DFT results

Task: estimate the r²SCAN+D3(BJ) result for an atomically thin sheet of rhombohedral WS2 (2-layer stack).
Answer: mean nearest-neighbour distance 2.405 Å, thickness between the outermost atoms 9.346 Å and average interlayer distance d 6.224 Å

Task: estimate the DFT-PBEsol result for cubic CuSe2(001) surface (d_slab = 9.1 Å).
Answer: mean nearest-neighbour distance 2.404 Å, z_max − z_min of the slab's atomic positions 7.513 Å and shortest interatomic distance d_min 2.368 Å

Task: estimate the DFT-PBE result for the (10-10) surface of MoRuP (P-62m) (10.5 Å film).
Answer: mean nearest-neighbour distance 2.354 Å, z_max − z_min of the slab's atomic positions 8.998 Å and shortest interatomic distance d_min 2.246 Å

Q: What does DFT-PBE give for a (001)-oriented film of VB (ca. 9 Å thick, outermost vanadium exchanged for tantalum)?
A: The mean nearest-neighbour distance is 2.006 Å, the thickness between the outermost atoms is 7.630 Å and the distance from a substituted site to the nearest host atom in the film is 2.273 Å.

Q: What does DFT-PBE give for ZnCd2Te3(11-20) surface (P3m1, trigonal) (d_slab = 9.1 Å)?
A: The mean nearest-neighbour distance is 2.732 Å, the z_max − z_min of the slab's atomic positions is 7.580 Å and the shortest interatomic distance d_min is 2.627 Å.

Q: What does r²SCAN+D3(BJ) give for an atomically thin sheet of 2H-SnS2 (2-layer stack)?
A: The mean nearest-neighbour distance is 2.569 Å, the thickness between the outermost atoms is 8.890 Å and the average interlayer distance d is 5.962 Å.

Task: estimate the DFT-r2SCAN result for Hg3Cd2ZnS3Te3(010) surface (Cm, monoclinic) (d_slab = 13.0 Å).
Answer: mean nearest-neighbour distance 2.517 Å, z_max − z_min of the slab's atomic positions 11.54 Å and shortest interatomic distance d_min 2.344 Å

Task: estimate the DFT-PBE result for the (110) surface of Hf5CN4 (I4/m) (5.1 Å film).
Answer: mean nearest-neighbour distance 2.148 Å, z_max − z_min of the slab's atomic positions 4.043 Å and shortest interatomic distance d_min 2.119 Å

Task: estimate the DFT-r2SCAN result for CuTi2(100) surface (I4/mmm, tetragonal) (d_slab = 5.8 Å).
Answer: mean nearest-neighbour distance 2.679 Å, z_max − z_min of the slab's atomic positions 4.306 Å and shortest interatomic distance d_min 2.644 Å

Q: What does DFT-r2SCAN give for ordered GeSe0.5Te0.5(010) surface (Cm, monoclinic) (d_slab = 4.0 Å)?
A: The mean nearest-neighbour distance is 2.591 Å, the z_max − z_min of the slab's atomic positions is 1.915 Å and the shortest interatomic distance d_min is 2.538 Å.

Q: What does DFT-PBEsol give for a (111)-oriented film of Au (ca. 12 Å thick, outermost gold exchanged for nickel)?
A: The mean nearest-neighbour distance is 2.647 Å, the thickness between the outermost atoms is 8.632 Å and the distance from a substituted site to the nearest host atom in the film is 2.588 Å.

Q: What does DFT-PBE give for ordered MnS0.5Te0.5(11-20) surface (R3m, rhombohedral) (d_slab = 6.3 Å)?
A: The mean nearest-neighbour distance is 2.441 Å, the z_max − z_min of the slab's atomic positions is 4.806 Å and the shortest interatomic distance d_min is 2.324 Å.

Q: What does DFT-PBEsol give for Ti2CO2(100) surface (I-4m2, tetragonal) (d_slab = 9.8 Å)?
A: The mean nearest-neighbour distance is 1.884 Å, the z_max − z_min of the slab's atomic positions is 8.918 Å and the shortest interatomic distance d_min is 1.790 Å.

Q: What does DFT-r2SCAN give for the (100) surface plane of thorite (ThSiO4) (d_slab = 10.7 Å)?
A: The mean nearest-neighbour distance is 1.746 Å, the z_max − z_min of the slab's atomic positions is 9.492 Å and the shortest interatomic distance d_min is 1.607 Å.

Task: estimate the DFT-PBE result for In4Au(110) surface (Ccce, orthorhombic) (d_slab = 11.4 Å).
Answer: mean nearest-neighbour distance 2.844 Å, z_max − z_min of the slab's atomic positions 10.50 Å and shortest interatomic distance d_min 2.799 Å

Q: What does DFT-PBEsol give for Si2As2O(010) surface (Cmc21, orthorhombic) (d_slab = 9.5 Å)?
A: The mean nearest-neighbour distance is 1.936 Å, the z_max − z_min of the slab's atomic positions is 6.046 Å and the shortest interatomic distance d_min is 1.661 Å.

Task: estimate the DFT-PBE result for NiMoSi(110) surface (F-43m, cubic) (d_slab = 4.0 Å).
Answer: mean nearest-neighbour distance 2.353 Å, z_max − z_min of the slab's atomic positions 2.158 Å and shortest interatomic distance d_min 2.326 Å

Q: What does PBE+D3(BJ) give for an atomically thin sheet of MoZrS4 (Cm, monoclinic) (2-layer stack)?
A: The mean nearest-neighbour distance is 2.446 Å, the thickness between the outermost atoms is 9.094 Å and the average interlayer distance d is 5.881 Å.

Q: What does DFT-PBE give for a sheet of Bi2Sb2S3Te3?
A: The mean nearest-neighbour distance is 2.828 Å, the thickness between the outermost atoms is 7.219 Å, the unit cell dimension a is 4.199 Å, the unit cell dimension b is 7.272 Å and the mean S–neighbor distance (3 nearest neighbors) is 2.826 Å.

Q: What does DFT-PBE give for InMo3Te3(0001) surface (P63/m, hexagonal) (d_slab = 4.6 Å)?
A: The mean nearest-neighbour distance is 2.731 Å, the z_max − z_min of the slab's atomic positions is 2.663 Å and the shortest interatomic distance d_min is 2.578 Å.

Task: estimate the DFT-PBE result for rutile TiO2(001) surface (d_slab = 8.9 Å).
Answer: mean nearest-neighbour distance 1.805 Å, z_max − z_min of the slab's atomic positions 7.683 Å and shortest interatomic distance d_min 1.777 Å

Q: What does DFT-PBE give for WGeSi(010) surface (Fmm2, orthorhombic) (d_slab = 14.0 Å)?
A: The mean nearest-neighbour distance is 2.577 Å, the z_max − z_min of the slab's atomic positions is 12.24 Å and the shortest interatomic distance d_min is 2.520 Å.

Q: What does DFT-PBEsol give for HfPbO3(001) surface (Pnma, orthorhombic) (d_slab = 8.7 Å)?
A: The mean nearest-neighbour distance is 2.101 Å, the z_max − z_min of the slab's atomic positions is 7.674 Å and the shortest interatomic distance d_min is 1.943 Å.

Task: estimate the DFT-PBE result for ordered Cd0.6Zn0.4S(010) surface (Cm, monoclinic) (d_slab = 4.0 Å).
Answer: mean nearest-neighbour distance 2.354 Å, z_max − z_min of the slab's atomic positions 2.909 Å and shortest interatomic distance d_min 2.263 Å